* Br1 Tb1 Te1 [#59]: HSE06 (remark: 4f levels left out) calculated E$_{g}$^dir 2.19 eV
* In1 N2 Y1 [#33]: HSE06 calculated band gap E$_{g}$ 2.6 eV
* Ga1 O6 Sc3 [#148]: HSE06, with r²SCAN's spin-orbit correction calculated absorber energy bandgap (E$_{g}$) in the photodiode 6.26 eV
* Mo6 Na9 O24 Sc1 [#148]: r²SCAN crystal density 3.27 g/cm^3, formation energy with respect to competing phases 15 meV/atom, E$_{coh}$ per atom 5.21 eV atom⁻¹
* CuAlSnSe4 [I-4]: r²SCAN+rVV10 formation enthalpy -0.6 eV atom⁻¹
* CrB-type HfAl [Cmcm]: Ziman's formula (on r²SCAN's electron-phonon coupling, with PBEsol's spin-orbit correction) phonon-limited TCR at 300 K (r2SCAN, including any SOC correction) 0.358 % per K
* Cr1 O5 Ti2 [#2]: r²SCAN+U crystal density 4.48 g/cm^3, formation energy with respect to competing phases -1 meV/atom
* Ca7Sb3N2 [I4/mmm]: r²SCAN crystal density 3.77 g/cm^3, formation energy with respect to competing phases 29 meV/atom, E$_{coh}$ per atom 3.89 eV atom⁻¹, DOS at E$_{F}$ 0.28 per eV per atom
* Al1 Cu1 Te4 Zn2 [#121]: AMSET without the carriers' screening of phonons (r²SCAN's bands fitted to HSE06's, with spin-orbit coupling) Fröhlich scattering fraction for holes in the impurity-free crystal at 900 K 94 %, AMSET peak σS² along the most favorable axis divided by σS² along the least favorable axis at equal p-type doping and 900 K 1.0, maximum p-type power factor along the best axis at 900 K from AMSET 21.5 μW/(cm K²), p-type conductivity at p = 10¹⁹ cm⁻³ and 900 K (AMSET) 35 S/cm, hole drift mobility μ computed using AMSET at a carrier density of 10¹⁹ cm⁻³ and 900 K 22 cm² V⁻¹ s⁻¹
* Be2 Ni1 [#139]: r²SCAN majority-minus-minority spin polarisation of the current 44 %, minimum directional plasma frequency 6.24 eV, highest Drude plasma frequency along any direction 6.80 eV, ρλ product 9.1 10⁻¹⁶ Ω m², ρλ along the best axis 8.4 10⁻¹⁶ Ω m², worst-axis ρλ product 10.8 10⁻¹⁶ Ω m²
* Al3 Hf5 N1 [#193]: r²SCAN hyperbolic bandwidth 0.00 eV, chroma C* 7, lightness L* 78, a* 1, CIELAB b* 7, minimum plasma frequency over polarization directions 2.06 eV
* Bi3FeO7 [C2221]: r²SCAN TD-DFT optical penetration depth δ$_{p}$ at λ = 30.4 nm 14.7 nm, TD-DFT optical penetration depth δ$_{p}$ at λ = 58.4 nm 11.1 nm, TD-DFT reflectivity R at λ = 30.4 nm 0.71 %, TD-DFT reflectivity R at λ = 58.4 nm 7.6 %
* B2 Cr1 V1 [#38]: r²SCAN superconducting gap variation across the Fermi surface (r2SCAN, SOC-corrected where applicable) 57 %, London magnetic penetration depth of the defect-free crystal 48 nm, clean-limit coherence length (r2SCAN, with any SOC correction) 166 nm, λ⟨ω²⟩ (r2SCAN, with any SOC correction) 1010 meV², logarithmic average phonon frequency ω$_{log}$ in r2SCAN, including any spin-orbit correction 39.1 meV
* Al1 O1 Ti3 [#63]: linear response in r²SCAN r2SCAN electron-phonon coupling strength 0.40
* C2 Th1 U1 [#166], (10-14)-oriented surface: r²SCAN work function φ 2.1 eV
* Ge1 O4 Si1 [#82]: Boltzmann equation in r²SCAN relative coherence contribution to the lattice thermal conductivity at 300 K (BTE, r2SCAN) 1.83 %, ratio of largest to smallest principal lattice thermal conductivity at 300 K from the phonon Boltzmann equation at the r²SCAN level 1.47, minimum over directions of the lattice thermal conductivity κ$_{l}$ at 300 K from r2SCAN Boltzmann transport 8.99 W/mK, mean phonon Γ/ω (r2SCAN, 300 K) 1.7 %, average lattice thermal conductivity at 300 K from the Boltzmann transport equation with r2SCAN 11.78 W/mK
* Mg2NbN3 [Cmc21]: r²SCAN optical permittivity ε$_{opt}$ 5.25, frequency of the softest optical mode at the Brillouin-zone center 173 cm-1, frequency of the highest optical mode at the Γ point (LO–TO splitting included) 871 cm-1, mean polar phonon frequency 456 cm-1, ionic part of the dielectric constant (ε$_{s}$ − ε$_{∞}$) 5.18
* Na2HgSiO4 [I-42m]: r²SCAN crystal density 5.09 g/cm^3, formation energy with respect to competing phases 61 meV/atom, E$_{coh}$ per atom 4.29 eV atom⁻¹
* joegoldsteinite (MnCr$_{2}$S$_{4}$), temperature: 300: r²SCAN relative weight of four-phonon processes in the scattering of heat-conducting phonons at 300 K (r2SCAN Boltzmann transport) 5.0 %, thermal-conductivity-weighted median phonon mean free path at 300 K from r2SCAN BTE calculations 127.5 nm
* As2 S1 Sc3 [#71]: r²SCAN with the coupling to phonons γ (r2SCAN, with SOC correction if any) 4.87 mJ/(mol K²)
* 5H-CaAlSi: r²SCAN formation enthalpy -0.4 eV atom⁻¹
* Bi2 Fe1 O6 [#2]: r²SCAN crystal density 6.96 g/cm^3, formation energy with respect to competing phases 43 meV/atom, E$_{coh}$ per atom 4.08 eV atom⁻¹
* Te4 Y5 Zn1 [#87], (310)-oriented surface: r²SCAN specific surface energy 0.6 J m-2
* LaIrIn2 [Pbcm], spin-orbit: if heavy: Eliashberg theory (on r²SCAN's linear response, with PBEsol's spin-orbit correction) r2SCAN superconducting transition temperature from isotropic Eliashberg theory including any spin-orbit correction 0.0 K, anisotropic Migdal–Eliashberg critical temperature T$_{c}$ (r²SCAN, SOC-corrected where applicable) 0.0 K, r2SCAN e-ph coupling parameter λ (incl. SOC correction, if any) 0.37, logarithmic average phonon frequency ω$_{log}$ in r2SCAN, including any spin-orbit correction 9.2 meV, γ (r2SCAN, with SOC correction if any) 4.87 mJ/(mol K²), product λ⟨ω²⟩ of EPC constant and mean square phonon frequency 45.2 meV²
* Ti5CN4 [R-3m]: r²SCAN+rVV10, for the best-conducting or the mean polarisation (remark: above a zero of ε1 at 2.25 eV that is too damped to count) lowest plasmon energy (best-conducting or mean polarization) 12.61 eV
* Ir1 Mo1 Ti2 [#225], (211)-oriented surface: r²SCAN work function φ 3.9 eV
* Ge1 In1 Pd4 [#26], (130)-oriented surface: r²SCAN specific surface energy 1.3 J m-2
* Ga1 In3 O6 [#148]: r²SCAN highest AO figure of merit for longitudinal acoustic waves 2.66 10⁻¹⁵ s³/kg, maximum Brillouin figure of merit n⁷p²/(ρv) 126.9 10⁻⁹ m² s/kg, pressure coefficient of the mean refractive index -4.36 10⁻³ per GPa, maximum stress-optic coefficient 3.96 per TPa
* Mn2Ni5Ge [P4/mmm]: r²SCAN calculated band gap E$_{g}$ 0.0 eV
* Ba1 F1 Mg1 Sb1 [#129]: r²SCAN B$_{0}$ 42 GPa
* In3 La7 N2 [#65]: r²SCAN+rVV10 mean atomic volume 27 Å3/atom
* Ca1 Zn2 [#194]: r²SCAN mean atomic volume 19 Å3/atom